[DFT (r2SCAN)] ordered Ta2Ge0.5Si0.5 [P4/mcc], (101) slab, 3.9 Å thick film: electronic density of states near the Fermi level (within about 0.2 eV) = 0.768 states/eV per atom
[PBEsol+SOC] intermetallic U2Ru2Sn [P4/mbm], (100) slab, 11.2 Å thick film: electronic density of states near the Fermi level (within about 0.2 eV) = 2.245 states/eV per atom
[DFT (PBEsol)] intermetallic TiCr2, film, in (10-10) orientation,, thickness ~8 Å, Mn replacing the outermost Cr atoms: electronic density of states near the Fermi level (within about 0.2 eV) = 1.125 states/eV per atom, DOS spin polarization near EF = 0.34 %, largest local spin magnetic moment μ_spin = 2.214 μB
[DFT (r2SCAN)] intermetallic WCr5 [C2/m]: electronic density of states near the Fermi level (within about 0.2 eV) = 0.594 states/eV per atom
[hybrid DFT (HSE06)] Nb2Ta2CN [P3m1], (11-20) slab, 7.8 Å thick film: electronic density of states near the Fermi level (within about 0.2 eV) = 0.485 states/eV per atom
[DFT (PBEsol)] palladium telluride Pd3Te2 [Ibam], (010) slab, 16.4 Å thick film: electronic density of states near the Fermi level (within about 0.2 eV) = 0.623 states/eV per atom
[r2SCAN+rVV10] intermetallic Cr5Al [P4/mmm] (remark: doubtful): electronic density of states near the Fermi level (within about 0.2 eV) = 0.127 states/eV per atom, DOS spin polarization near EF = -57.53 %, largest local spin magnetic moment μ_spin = 2.664 μB
[hybrid DFT (HSE06)] intermetallic V3WRu2 [Cmmm], (010) slab, 6.4 Å thick film: electronic density of states near the Fermi level (within about 0.2 eV) = 0.852 states/eV per atom
[DFT (r2SCAN)] intermetallic Zr3Ag5 [P4/mmm]: electronic density of states near the Fermi level (within about 0.2 eV) = 0.530 states/eV per atom
[HSEsol] intermetallic Y2RuNi [Fm-3m], (110) slab, 4.7 Å thick film: electronic density of states near the Fermi level (within about 0.2 eV) = 0.525 states/eV per atom
[DFT (r2SCAN)] barium ruthenium iridium arsenide BaRuIrAs2 [I-4m2], (100) slab, 8.2 Å thick film: electronic density of states near the Fermi level (within about 0.2 eV) = 0.535 states/eV per atom
[hybrid DFT (HSE06)] intermetallic TiNbVIr [F-43m]: electronic density of states near the Fermi level (within about 0.2 eV) = 0.583 states/eV per atom, Fermi velocity averaged over the Fermi surface = 4.907 10⁵ m/s